Calculated properties

With PET-OMat-S (machine-learned potential), we obtain for BaZnIn [No. 12] (remark: doubtful: it relaxed to a cell whose proportions differ from the given one's by over 8%) a G_Hill of 13.25 GPa, an E_Hill of 33.98 GPa, an isotropic Poisson ratio (VRH) of 0.283, a longitudinal wave velocity of the polycrystalline aggregate of 2.763 km/s, a transverse sound velocity vt of the polycrystalline aggregate of 1.521 km/s and a Debye temperature ΘD from the average sound velocity of 161.2 K.
Calculations on PdNi2Sn4 [R-3m] with MACE-MPA-0 (machine-learned potential) yield a G_Hill of 36.62 GPa, an E_Hill of 96.44 GPa, a single-crystal elastic constant C11 of 130.1 GPa, a single-crystal elastic constant C12 of 69.66 GPa, a single-crystal elastic constant C13 of 63.11 GPa and a single-crystal elastic constant C33 of 137.6 GPa.
With HSE06 hybrid DFT, we obtain for Sc8In2AlGa [No. 44] a volume of 22.1 Å³/atom.
With r2SCAN meta-GGA, we obtain for RhSc2AlS6 [R-3] an E_f of -1.47 eV per atom.
With HSE06 hybrid DFT, we obtain for CdZnAlIn3O8 [R3m] a calculated band gap of 2.61 eV.
With SevenNet-0+D3(BJ) (machine-learned potential), we obtain for MgGa2Se3Te [No. 1] (-0.75% uniaxial strain along [010]) a volume of 26.0 Å³/atom.
With DFT (PBEsol), we obtain for BiAlO3 [P4mm] (at 20 GPa) a minimum optical phonon frequency ω_min at the Γ point (imaginary modes negative) of -58.68 1/cm.
With DFT (PBEsol), we obtain for SrRu2As2 [No. 139] a compression modulus of 81 GPa.
Calculations on TaV2N3 [No. 157] with r2SCAN meta-GGA yield an E_f of -0.93 eV per atom.
Calculations on BaCaAu2Ag2 [No. 12] with r2SCAN+D4 yield a calculated band gap of 0.00 eV.
Calculations on CsAuC2 [No. 123] with HSE06 hybrid DFT yield a calculated Eg^dir of 2.921 eV.
With HSE06 hybrid DFT, we obtain for LuRu3B [No. 221] (on the lattice of HfRu3B) a minimum optical phonon frequency ω_min at the Γ point (imaginary modes negative) of 123.6 1/cm.
With DFT (PBEsol), we obtain for MgZn5Te6 [No. 156] a minimum optical phonon frequency ω_min at the Γ point (imaginary modes negative) of 22.49 1/cm.
Calculations on Hf2RhAu3 [No. 99] with RPA@r2SCAN yield an E_f of -0.66 eV per atom.
Calculations on Ti2TaIr [No. 131] with vdW-DF-cx yield an average DOS within approximately ±0.2 eV of the Fermi level of 1.053 states/eV per atom.
Calculations on SrSb2SnO6 [No. 146] (+4.5% uniaxial strain along [0001]) with GW (G₀W₀@r2SCAN) yield a calculated band gap of 4.84 eV.